[PBEsol+D3(BJ)] LiGaSe2 (lithium selenogallate) in P-4m2 (remark: without LO-TO splitting): highest zone-center phonon = 410 cm⁻¹